According to optB88-vdW//rev-vdW-DF2, the reaction Mo(CH3NCH2)* → Mo* + CH3NCH2* on Mo/Si-terminated tetragonal MoSi2(110) (remark: the same calculation in rev-vdW-DF2 missed its lab check; the saddle has no imaginary mode on a rigid slab) has an activation barrier from the adsorbed reactant of 0.64 eV. According to RPBE//rev-vdW-DF2, the reaction Ru(hfac)2(CO)2* → Ru(CF3C(O)CC(CF3)O)(hfac)(CO)2* + H* on Ru(0001) precovered with 23.9 B per nm² (1.59 nm² cell, hfac: hexafluoroacetylacetonate) (remark: the barrier may be too high, as the path starts above the reactants' lowest state; the search may have missed a lower arrangement of the layer; the reactant is unbound in this method, so this means little) has an activation barrier from the adsorbed reactant of 1.73 eV. At the rev-vdW-DF2 level, the reaction Al(Me-amd)(C2H5)2* → Al(C2H5)2* + Me-amd* on Al/Cu-terminated θ-CuAl2(101) (Me-amd: N,N'-dimethylacetamidinate) (remark: this method missed its lab check; the top lies below the separated reactants or products) shows an activation barrier from the adsorbed reactant of 0.16 eV and an energy of the transition state relative to the gas-phase reactant of -1.31 eV. According to RPBE//rev-vdW-DF2, the reaction Mo(acac)3* → Mo(acac)2* + acac* on Mo(110) predosed with 3.4 C₂H₅ per nm² (1.75 nm² cell, acac: acetylacetonate) (remark: the reactant is unbound in this method, so this means little; the top lies below the separated reactants or products) has an activation barrier from the adsorbed reactant of -0.38 eV. At the optB88-vdW//rev-vdW-DF2 level, the reaction Ir(MeCp)(chd)* → Ir(chd)* + (MeCp)* on Ir(211) precovered with 1.6 (MeCp) per nm² (1.82 nm² cell, chd: 1,3-cyclohexadiene) (remark: the same calculation in rev-vdW-DF2 missed its lab check on clean surfaces' barriers; an adsorbate's ring lies on the surface, and has nearly left its metal) shows an activation barrier from the adsorbed reactant of 0.31 eV. According to optB88-vdW//rev-vdW-DF2, CH* → C* + H* on C-precovered Rh(211) (5.6 C atoms/nm²) (A = 1.07 nm²) (remark: the same calculation in rev-vdW-DF2 missed its lab check on clean surfaces' barriers; the layer rearranges into a lower form than its reference; the layer has a lower arrangement that the search missed; the surface itself rearranges; counts from the reactant's rearranged layer) has an activation barrier from the adsorbed reactant of 1.20 eV and a reverse activation barrier from the separately adsorbed products of 0.69 eV. According to RPBE//rev-vdW-DF2, the dissociation step *CH₂C → *CH₂ + *C on the Al-terminated (100) facet of NiAl has an activation barrier from the adsorbed reactant of 1.47 eV. At the r²SCAN+rVV10//rev-vdW-DF2 level, the reaction RuCp2* → Ru(Cp)* + (Cp)* on Al-terminated RuAl(100) precovered with 6.2 CH3 per nm² (A = 1.61 nm²) (remark: the same calculation in rev-vdW-DF2 missed its lab check on clean surfaces' barriers; the saddle has no imaginary mode on a rigid slab; a lower path may have been missed; DFT didn't follow the whole path) shows an activation barrier from the adsorbed reactant of 2.44 eV and an energy of the transition state relative to the gas-phase reactant of 1.62 eV.